r2SCAN gives an ordered alloy with carbon at a site fraction x = 1/8 on the silicon sublattice of elemental silicon (Si) [Fd$\bar{3}$m] (neutral Si$_7$C supercell, space group P$\bar{4}$3m, uniaxial tension along [111], all other stress components relaxed) a length of the most stretched Si–C bond at 11.8% tensile strain of 2.402 angstrom, a length of the most stretched Si–C bond at 12.5% tensile strain of 2.468 angstrom, a length of the most stretched Si–C bond at 13.1% tensile strain of 2.540 angstrom, a length of the most stretched Si–C bond at 13.8% tensile strain of 2.627 angstrom and a length of the most stretched Si–C bond at 15% tensile strain of 2.862 angstrom.

r2SCAN predicts that SiC [F-43m] (in shear on (111) along [1-10], other stresses relaxed) has a bond distance r_Si–C (bond with the largest elongation, shear strain 38.5%) of 2.002 angstrom and a bond distance r_Si–C (bond with the largest elongation, shear strain 42%) of 2.022 angstrom.